Relaxed structures from a DFT study of SiH3N(CH3)2 adsorbed on Si-terminated tetragonal WSi2(112) precovered with 18.5 W per nm²

They can include metastable forms and reference structures, such as a clean host or a free molecule. Learned potentials proposed many of the starting structures, and made any amorphous part.

A slab (C2H9NSi61W47), relaxed in rev-vdW-DF2 with the first 48 atoms held:
120
Lattice="12.8777 0 0 -3.2607 9.6582 0 0 0 27.5" pbc="T T F"
Si 3.079 3.092 6
Si 9.518 3.092 6
Si -0.154 6.311 6
Si 6.285 6.311 6
Si 3.051 9.531 6
Si 9.49 9.531 6
Si 5.51 2.3 6.67
Si 11.949 2.3 6.67
Si 2.276 5.519 6.67
Si 8.715 5.519 6.67
Si -0.957 8.739 6.67
Si 5.482 8.739 6.67
W 1.479 1.485 7.322
W 7.918 1.485 7.322
W 4.685 4.705 7.322
W 11.124 4.705 7.322
W 1.451 7.924 7.322
W 7.89 7.924 7.322
Si 3.887 0.671 7.973
Si 10.326 0.671 7.973
Si 0.654 3.89 7.973
Si 7.093 3.89 7.973
Si 3.86 7.109 7.973
Si 10.299 7.109 7.973
Si 3.085 3.098 8.643
Si 9.524 3.098 8.643
Si -0.148 6.317 8.643
Si 6.29 6.317 8.643
Si 3.057 9.537 8.643
Si 9.496 9.537 8.643
W 5.493 2.283 9.294
W 11.932 2.283 9.294
W 2.26 5.503 9.294
W 8.699 5.503 9.294
W -0.973 8.722 9.294
W 5.465 8.722 9.294
Si 1.462 1.468 9.946
Si 7.901 1.468 9.946
Si 4.668 4.688 9.946
Si 11.107 4.688 9.946
Si 1.435 7.907 9.946
Si 7.874 7.907 9.946
Si 3.893 0.676 10.616
Si 10.332 0.676 10.616
Si 0.66 3.896 10.616
Si 7.099 3.896 10.616
Si 3.866 7.115 10.616
Si 10.304 7.115 10.616
W 3.068 3.085 11.302
W 9.514 3.082 11.274
W -0.153 6.309 11.312
W 6.266 6.307 11.275
W 3.053 9.52 11.294
W 9.477 9.531 11.304
Si 5.5 2.288 11.902
Si 8.706 5.524 11.862
Si -0.968 8.729 11.939
Si 5.445 8.7 11.945
Si 11.918 2.278 11.952
Si 2.253 5.491 11.966
Si 1.462 1.491 12.603
Si 7.918 1.457 12.61
Si 4.679 4.693 12.603
Si 11.109 4.705 12.551
Si 1.463 7.93 12.597
Si 7.869 7.91 12.573
W 3.938 0.667 13.219
W 7.105 3.937 13.155
W 10.297 7.153 13.226
W 10.316 0.679 13.262
W 0.654 3.897 13.28
W 3.849 7.089 13.267
Si 9.484 3.03 13.915
Si 3.063 3.111 13.934
Si -0.112 6.263 13.913
Si 9.422 9.53 13.942
Si 6.219 6.275 13.975
Si 3.084 9.491 14.015
Si 8.655 5.635 14.362
Si 5.783 2.293 14.471
Si 5.433 8.614 14.609
Si -0.937 8.864 14.589
Si 11.857 2.372 14.708
Si 2.244 5.417 14.798
W 10.976 4.76 15.106
W 1.395 1.564 15.181
W 7.814 7.834 15.212
W 1.447 8.043 15.217
W 4.807 4.603 15.263
W 8.02 1.309 15.357
W 3.87 1.641 15.972
W 8.122 3.88 16.03
W 10.56 0.606 16.057
W 0.445 4.082 16.244
W 3.778 6.937 16.25
W -0.898 6.916 16.284
W -2.846 8.896 16.404
W 6.536 6.004 16.715
W 9.25 6.234 16.763
W 2.955 9.614 16.82
W 10.541 3.007 16.933
W 6.019 2.669 17.059
W 2.861 3.977 17.075
W 5.475 8.585 17.074
W -0.367 9.293 17.238
W -0.076 1.74 17.327
W 1.461 6.271 17.318
Si 4.283 1.578 18.619
H 5.461 2.992 18.734
H 3.186 0.061 18.948
H 1.422 1.474 18.919
N 2.965 2.936 19.064
C 1.701 2.361 19.561
H 0.911 3.129 19.613
H 4.325 4.442 19.716
H 4.706 1.217 20.018
C 3.446 3.901 20.089
H 2.652 4.632 20.313
H 1.834 1.907 20.56
H 3.719 3.369 21.019

A slab (C2H9NSi61W47), relaxed in rev-vdW-DF2 with the first 48 atoms held:
120
Lattice="12.8777 0 0 -3.2607 9.6582 0 0 0 27.5" pbc="T T F"
Si 3.079 3.092 6
Si 9.518 3.092 6
Si -0.154 6.311 6
Si 6.285 6.311 6
Si 3.051 9.531 6
Si 9.49 9.531 6
Si 5.51 2.3 6.67
Si 11.949 2.3 6.67
Si 2.276 5.519 6.67
Si 8.715 5.519 6.67
Si -0.957 8.739 6.67
Si 5.482 8.739 6.67
W 1.479 1.485 7.322
W 7.918 1.485 7.322
W 4.685 4.705 7.322
W 11.124 4.705 7.322
W 1.451 7.924 7.322
W 7.89 7.924 7.322
Si 3.887 0.671 7.973
Si 10.326 0.671 7.973
Si 0.654 3.89 7.973
Si 7.093 3.89 7.973
Si 3.86 7.109 7.973
Si 10.299 7.109 7.973
Si 3.085 3.098 8.643
Si 9.524 3.098 8.643
Si -0.148 6.317 8.643
Si 6.29 6.317 8.643
Si 3.057 9.537 8.643
Si 9.496 9.537 8.643
W 5.493 2.283 9.294
W 11.932 2.283 9.294
W 2.26 5.503 9.294
W 8.699 5.503 9.294
W -0.973 8.722 9.294
W 5.465 8.722 9.294
Si 1.462 1.468 9.946
Si 7.901 1.468 9.946
Si 4.668 4.688 9.946
Si 11.107 4.688 9.946
Si 1.435 7.907 9.946
Si 7.874 7.907 9.946
Si 3.893 0.676 10.616
Si 10.332 0.676 10.616
Si 0.66 3.896 10.616
Si 7.099 3.896 10.616
Si 3.866 7.115 10.616
Si 10.304 7.115 10.616
W 3.071 3.085 11.295
W 9.506 3.081 11.273
W -0.157 6.308 11.304
W 6.269 6.306 11.279
W 3.053 9.517 11.31
W 9.476 9.531 11.308
Si 5.498 2.281 11.916
Si 8.708 5.519 11.87
Si -0.971 8.731 11.944
Si 5.448 8.701 11.94
Si 11.914 2.278 11.953
Si 2.254 5.486 11.963
Si 11.107 4.699 12.531
Si 1.464 1.494 12.608
Si 7.922 1.459 12.615
Si 4.68 4.688 12.594
Si 1.462 7.925 12.593
Si 7.875 7.908 12.576
W 3.916 0.675 13.212
W 7.116 3.931 13.166
W 10.298 7.153 13.226
W 10.314 0.678 13.252
W 0.652 3.897 13.27
W 3.856 7.073 13.27
Si -0.109 6.275 13.914
Si 9.427 9.537 13.94
Si 9.456 3.008 13.99
Si 3.064 3.099 13.957
Si 6.238 6.285 13.983
Si 3.083 9.501 14.024
Si 8.662 5.629 14.383
Si 5.809 2.31 14.542
Si 5.444 8.633 14.587
Si -0.957 8.879 14.621
Si 11.87 2.373 14.696
Si 2.185 5.457 14.775
W 10.978 4.756 15.072
W 1.384 1.587 15.218
W 4.833 4.595 15.239
W 7.832 7.858 15.232
W 1.415 8.078 15.173
W 7.996 1.279 15.405
W 3.899 1.454 15.947
W 10.55 0.652 16.05
W 7.784 3.858 16.013
W 0.437 4.045 16.238
W 3.812 6.917 16.206
W -0.958 6.864 16.265
W -2.842 8.936 16.448
W 10.315 3.084 16.846
W 2.92 3.981 16.847
W 6.563 6.074 16.757
W 9.239 6.158 16.765
W 2.948 9.402 16.893
W 5.598 8.55 17.047
W 5.872 2.55 17.092
W -0.27 1.717 17.312
W -0.261 9.143 17.279
W 1.545 6.43 17.361
H 0.054 9.602 19.01
H 4.887 1.6 19.095
H 2.027 6.675 19.1
Si 1.286 8.327 19.109
N 2.77 9.46 19.142
H 6.708 1.809 19.323
C 5.807 1.194 19.571
H 4.102 7.869 19.594
H 4.834 9.512 19.657
C 3.93 8.913 19.886
H 0.973 8.145 20.567
H 5.663 1.283 20.664
H 3.755 8.964 20.977

A slab (C2H9NSi61W47), relaxed in rev-vdW-DF2 with the first 48 atoms held:
120
Lattice="12.8777 0 0 -3.2607 9.6582 0 0 0 27.5" pbc="T T F"
Si 3.079 3.092 6
Si 9.518 3.092 6
Si -0.154 6.311 6
Si 6.285 6.311 6
Si 3.051 9.531 6
Si 9.49 9.531 6
Si 5.51 2.3 6.67
Si 11.949 2.3 6.67
Si 2.276 5.519 6.67
Si 8.715 5.519 6.67
Si -0.957 8.739 6.67
Si 5.482 8.739 6.67
W 1.479 1.485 7.322
W 7.918 1.485 7.322
W 4.685 4.705 7.322
W 11.124 4.705 7.322
W 1.451 7.924 7.322
W 7.89 7.924 7.322
Si 3.887 0.671 7.973
Si 10.326 0.671 7.973
Si 0.654 3.89 7.973
Si 7.093 3.89 7.973
Si 3.86 7.109 7.973
Si 10.299 7.109 7.973
Si 3.085 3.098 8.643
Si 9.524 3.098 8.643
Si -0.148 6.317 8.643
Si 6.29 6.317 8.643
Si 3.057 9.537 8.643
Si 9.496 9.537 8.643
W 5.493 2.283 9.294
W 11.932 2.283 9.294
W 2.26 5.503 9.294
W 8.699 5.503 9.294
W -0.973 8.722 9.294
W 5.465 8.722 9.294
Si 1.462 1.468 9.946
Si 7.901 1.468 9.946
Si 4.668 4.688 9.946
Si 11.107 4.688 9.946
Si 1.435 7.907 9.946
Si 7.874 7.907 9.946
Si 3.893 0.676 10.616
Si 10.332 0.676 10.616
Si 0.66 3.896 10.616
Si 7.099 3.896 10.616
Si 3.866 7.115 10.616
Si 10.304 7.115 10.616
W 3.066 3.084 11.28
W 9.514 3.082 11.288
W -0.157 6.312 11.306
W 6.272 6.303 11.275
W 3.055 9.519 11.295
W 9.477 9.53 11.3
Si 5.496 2.288 11.876
Si 8.701 5.513 11.891
Si -0.978 8.724 11.938
Si 5.453 8.703 11.936
Si 11.918 2.279 11.959
Si 2.251 5.495 11.952
Si 1.462 1.49 12.598
Si 7.922 1.462 12.611
Si 4.673 4.686 12.568
Si 11.107 4.713 12.556
Si 1.458 7.932 12.607
Si 7.879 7.905 12.565
W 3.923 0.671 13.213
W 7.095 3.911 13.192
W 10.283 7.136 13.238
W 10.325 0.672 13.271
W 0.66 3.913 13.272
W 3.844 7.088 13.26
Si 9.507 3.015 13.922
Si 3.053 3.101 13.91
Si -0.122 6.287 13.903
Si 6.222 6.287 13.923
Si 9.44 9.533 13.936
Si 3.1 9.483 14.005
Si 5.713 2.219 14.373
Si 8.639 5.578 14.462
Si 5.463 8.635 14.578
Si -0.951 8.86 14.595
Si 11.897 2.37 14.714
Si 2.205 5.455 14.777
W 11.04 4.753 15.096
W 1.429 1.555 15.179
W 4.715 4.619 15.172
W 7.837 7.871 15.165
W 7.985 1.329 15.347
W 1.451 8.108 15.256
W 3.921 1.613 16.007
W 10.557 0.684 16.118
W 8.639 3.819 16.243
W 0.492 4.068 16.233
W 3.822 6.937 16.226
W -0.882 6.909 16.301
W -2.861 8.937 16.434
W 6.673 5.873 16.513
W 6.187 2.912 16.765
W 9.35 6.33 16.803
W 2.947 3.958 16.912
W 3.068 9.497 16.884
W 5.623 8.476 17.016
W 10.922 3.015 17.169
W 1.486 6.262 17.272
W -0.337 9.306 17.25
W 0.088 1.629 17.433
Si 4.664 1.397 18.476
H 5.869 2.741 18.519
H 3.327 0.064 18.94
N 6.014 0.196 19.03
H 7.597 1.636 19.088
H 1.488 8.18 19.401
C 7.19 0.817 19.693
H 4.183 2.035 19.748
H 7.975 0.049 19.818
C 2.335 8.707 19.868
H 3.182 8.012 19.976
H 6.907 1.203 20.689
H 2.013 9.058 20.865

A slab (C2H9NSi61W47), relaxed in rev-vdW-DF2 with the first 48 atoms held:
120
Lattice="12.8777 0 0 -3.2607 9.6582 0 0 0 27.5" pbc="T T F"
Si 3.079 3.092 6
Si 9.518 3.092 6
Si -0.154 6.311 6
Si 6.285 6.311 6
Si 3.051 9.531 6
Si 9.49 9.531 6
Si 5.51 2.3 6.67
Si 11.949 2.3 6.67
Si 2.276 5.519 6.67
Si 8.715 5.519 6.67
Si -0.957 8.739 6.67
Si 5.482 8.739 6.67
W 1.479 1.485 7.322
W 7.918 1.485 7.322
W 4.685 4.705 7.322
W 11.124 4.705 7.322
W 1.451 7.924 7.322
W 7.89 7.924 7.322
Si 3.887 0.671 7.973
Si 10.326 0.671 7.973
Si 0.654 3.89 7.973
Si 7.093 3.89 7.973
Si 3.86 7.109 7.973
Si 10.299 7.109 7.973
Si 3.085 3.098 8.643
Si 9.524 3.098 8.643
Si -0.148 6.317 8.643
Si 6.29 6.317 8.643
Si 3.057 9.537 8.643
Si 9.496 9.537 8.643
W 5.493 2.283 9.294
W 11.932 2.283 9.294
W 2.26 5.503 9.294
W 8.699 5.503 9.294
W -0.973 8.722 9.294
W 5.465 8.722 9.294
Si 1.462 1.468 9.946
Si 7.901 1.468 9.946
Si 4.668 4.688 9.946
Si 11.107 4.688 9.946
Si 1.435 7.907 9.946
Si 7.874 7.907 9.946
Si 3.893 0.676 10.616
Si 10.332 0.676 10.616
Si 0.66 3.896 10.616
Si 7.099 3.896 10.616
Si 3.866 7.115 10.616
Si 10.304 7.115 10.616
W 3.07 3.086 11.299
W 9.513 3.079 11.277
W -0.156 6.308 11.315
W 6.263 6.309 11.275
W 3.057 9.515 11.309
W 9.476 9.531 11.303
Si 5.501 2.285 11.907
Si 8.716 5.527 11.868
Si 5.447 8.698 11.948
Si 11.912 2.277 11.961
Si 2.247 5.485 11.966
Si -0.975 8.728 11.956
Si 1.459 1.496 12.6
Si 7.928 1.46 12.609
Si 4.682 4.686 12.599
Si 11.105 4.702 12.559
Si 1.46 7.922 12.594
Si 7.875 7.914 12.559
W 7.113 3.95 13.14
W 3.936 0.672 13.198
W 10.292 7.148 13.229
W 10.31 0.672 13.273
W 0.65 3.903 13.281
W 3.84 7.07 13.287
Si 9.48 3.013 13.947
Si 3.085 3.098 13.939
Si -0.145 6.273 13.933
Si 9.438 9.555 13.94
Si 6.237 6.274 13.953
Si 3.1 9.498 14.013
Si 8.662 5.616 14.388
Si 5.886 2.321 14.511
Si 5.443 8.587 14.615
Si 11.87 2.346 14.728
Si -0.908 8.892 14.664
Si 2.225 5.426 14.795
W 10.952 4.734 15.124
W 1.429 1.579 15.172
W 7.832 7.843 15.168
W 1.472 8.03 15.204
W 4.867 4.577 15.255
W 8.055 1.245 15.407
W 3.971 1.453 15.891
W 7.962 3.822 16.001
W 10.575 0.59 16.108
W 0.438 4.095 16.236
W -0.984 6.923 16.312
W 3.848 6.853 16.254
W -2.926 8.877 16.404
W 6.591 6.06 16.698
W 9.242 6.203 16.784
W 2.957 9.516 16.823
W 10.533 2.977 16.943
W 2.926 3.743 16.877
W 5.974 2.532 17.067
W 5.47 8.549 17.091
W 1.379 6.37 17.212
W -0.371 9.352 17.323
W 0.038 1.755 17.37
H 4.928 2.072 18.926
H 0.51 9.337 18.858
Si 2.199 1.486 18.973
N 3.094 3.182 19.009
H 0.647 2.127 19.09
H 5.101 3.913 19.188
C 4.508 3.002 19.41
H 1.403 4.271 19.686
H 2.978 5.106 19.911
C 2.458 4.136 19.961
H 2.209 1.265 20.468
H 4.596 2.795 20.492
H 2.521 3.742 20.991

A slab (Si60W47), relaxed in rev-vdW-DF2 with the first 48 atoms held:
107
Lattice="12.8777 0 0 -3.2607 9.6582 0 0 0 27.5" pbc="T T F"
Si 3.079 3.092 6
Si 9.518 3.092 6
Si -0.154 6.311 6
Si 6.285 6.311 6
Si 3.051 9.531 6
Si 9.49 9.531 6
Si 5.51 2.3 6.67
Si 11.949 2.3 6.67
Si 2.276 5.519 6.67
Si 8.715 5.519 6.67
Si -0.957 8.739 6.67
Si 5.482 8.739 6.67
W 1.479 1.485 7.322
W 7.918 1.485 7.322
W 4.685 4.705 7.322
W 11.124 4.705 7.322
W 1.451 7.924 7.322
W 7.89 7.924 7.322
Si 3.887 0.671 7.973
Si 10.326 0.671 7.973
Si 0.654 3.89 7.973
Si 7.093 3.89 7.973
Si 3.86 7.109 7.973
Si 10.299 7.109 7.973
Si 3.085 3.098 8.643
Si 9.524 3.098 8.643
Si -0.148 6.317 8.643
Si 6.29 6.317 8.643
Si 3.057 9.537 8.643
Si 9.496 9.537 8.643
W 5.493 2.283 9.294
W 11.932 2.283 9.294
W 2.26 5.503 9.294
W 8.699 5.503 9.294
W -0.973 8.722 9.294
W 5.465 8.722 9.294
Si 1.462 1.468 9.946
Si 7.901 1.468 9.946
Si 4.668 4.688 9.946
Si 11.107 4.688 9.946
Si 1.435 7.907 9.946
Si 7.874 7.907 9.946
Si 3.893 0.676 10.616
Si 10.332 0.676 10.616
Si 0.66 3.896 10.616
Si 7.099 3.896 10.616
Si 3.866 7.115 10.616
Si 10.304 7.115 10.616
W 3.071 3.082 11.299
W 9.507 3.079 11.273
W -0.154 6.308 11.303
W 6.267 6.309 11.278
W 3.053 9.517 11.308
W 9.475 9.533 11.304
Si 5.498 2.284 11.911
Si 8.712 5.524 11.865
Si -0.969 8.732 11.943
Si 11.911 2.274 11.961
Si 2.251 5.482 11.964
Si 5.445 8.701 11.954
Si 11.106 4.698 12.538
Si 1.461 1.49 12.608
Si 7.92 1.458 12.614
Si 4.678 4.69 12.591
Si 1.46 7.922 12.587
Si 7.875 7.917 12.577
W 3.925 0.669 13.211
W 7.116 3.938 13.16
W 10.302 7.149 13.216
W 10.311 0.678 13.28
W 0.651 3.901 13.269
W 3.849 7.076 13.281
Si -0.134 6.278 13.906
Si 9.437 9.533 13.937
Si 9.467 3.024 13.96
Si 3.061 3.088 13.964
Si 6.252 6.308 13.959
Si 3.075 9.49 14.009
Si 8.669 5.647 14.373
Si 5.798 2.324 14.521
Si 5.428 8.612 14.645
Si 11.844 2.336 14.725
Si -0.914 8.882 14.658
Si 2.178 5.426 14.774
W 10.979 4.741 15.081
W 1.378 1.567 15.206
W 4.85 4.632 15.221
W 7.845 7.871 15.22
W 1.448 8.018 15.209
W 7.976 1.301 15.386
W 3.911 1.417 15.938
W 7.841 3.868 15.984
W 10.488 0.613 16.098
W 0.423 3.994 16.228
W 3.773 6.882 16.23
W -0.913 6.843 16.298
W -2.831 8.974 16.436
W 6.533 6.107 16.732
W 2.954 3.865 16.797
W 9.229 6.16 16.757
W 2.918 9.575 16.813
W 10.297 3.065 16.866
W 5.831 2.633 17.064
W 5.42 8.573 17.119
W -0.2 9.079 17.23
W -0.309 1.66 17.335
W 1.465 6.186 17.284
